Computed values

1. Si₂H₆* + Cl* → SiH₃SiH₂* + HCl* on Ru(0001) (5.9 Cl/nm² precoverage), supercell area of 1.02 nm²: harmonic transition-state theory on RPBE//rev-vdW-DF2 (remark: an adsorbate has partly split; the barrier may be too high, as the path starts above the reactants' lowest state; a lower path, on which other bonds change too, may exist; the barrier may be too low, as DFT didn't follow the whole path) log10 of the reverse rate constant in s⁻¹ at 300 °C, per site at unit coverages -1.5